| Crystal | Space group | Theory | Result |
|---|---|---|---|
| Ge2 Mg1 Sm2 | P4/mbm, no. 127 | r2SCAN meta-GGA | absorptive part of the interband relative permittivity at 3 eV 15; absorptive part of the interband relative permittivity at 5 eV 8.8 |
| B2 Co3 Mg1 | P6/mmm, no. 191 | r2SCAN meta-GGA | absorptive part of the interband relative permittivity at 3 eV 8.8; absorptive part of the interband relative permittivity at 5 eV 7.8 |
| Au2 Sc3 Y1 | Pmc2_1, no. 26 | r2SCAN meta-GGA | absorptive part of the interband relative permittivity at 3 eV 11; absorptive part of the interband relative permittivity at 5 eV 5.1 |
| In3 Mg2 Rh3 | Immm, no. 71 | r2SCAN meta-GGA | absorptive part of the interband relative permittivity at 0.5 eV 47; absorptive part of the interband relative permittivity at 0.75 eV 29; absorptive part of the interband relative permittivity at 1 eV 22; absorptive part of the interband relative permittivity at 1.25 eV 17; absorptive part of the interband relative permittivity at 1.5 eV 15; absorptive part of the interband relative permittivity at 2 eV 17 |
| Mg3 Pd4 Y1 | P4/mmm, no. 123 | r2SCAN meta-GGA | absorptive part of the interband relative permittivity at 0.5 eV 77; absorptive part of the interband relative permittivity at 0.75 eV 71; absorptive part of the interband relative permittivity at 1 eV 35; absorptive part of the interband relative permittivity at 1.25 eV 18; absorptive part of the interband relative permittivity at 1.5 eV 13; absorptive part of the interband relative permittivity at 2 eV 9.5 |
| B12 La1 Sc1 | P4/mmm, no. 123 | r2SCAN meta-GGA | absorptive part of the interband relative permittivity at 0.5 eV 28; absorptive part of the interband relative permittivity at 0.75 eV 10; absorptive part of the interband relative permittivity at 1 eV 5.0; absorptive part of the interband relative permittivity at 1.25 eV 4.2; absorptive part of the interband relative permittivity at 1.5 eV 2.8; absorptive part of the interband relative permittivity at 2 eV 2.0 |
| Co1 Ru3 | P-6m2, no. 187 | r2SCAN meta-GGA | absorptive part of the interband relative permittivity at 0.5 eV 66; absorptive part of the interband relative permittivity at 0.75 eV 67; absorptive part of the interband relative permittivity at 1 eV 51; absorptive part of the interband relative permittivity at 1.25 eV 52; absorptive part of the interband relative permittivity at 1.5 eV 56; absorptive part of the interband relative permittivity at 2 eV 56 |
| Al5 Ca1 Pt3 | Cmcm, no. 63 | r2SCAN meta-GGA | absorptive part of the interband relative permittivity at 3 eV 7.9; absorptive part of the interband relative permittivity at 5 eV 6.0 |
| Y4Se7 | P-42m | r2SCAN meta-GGA | absorptive part of the interband relative permittivity at 0.5 eV 1.8; absorptive part of the interband relative permittivity at 0.75 eV 0.71; absorptive part of the interband relative permittivity at 1 eV 0.38; absorptive part of the interband relative permittivity at 1.25 eV 0.31; absorptive part of the interband relative permittivity at 1.5 eV 0.43; absorptive part of the interband relative permittivity at 2 eV 0.84 |
| Al1 O1 Sc3 | Pm-3m, no. 221 | r2SCAN meta-GGA | absorptive part of the interband relative permittivity at 3 eV 11; absorptive part of the interband relative permittivity at 5 eV 6.9 |
| Hf2 Si4 W3 | P2_1/c, no. 14 | r2SCAN meta-GGA | absorptive part of the interband relative permittivity at 3 eV 13; absorptive part of the interband relative permittivity at 5 eV 12 |
| VNiPt2 | Pmmn | r2SCAN meta-GGA | absorptive part of the interband relative permittivity at 3 eV 20; absorptive part of the interband relative permittivity at 5 eV 8.1 |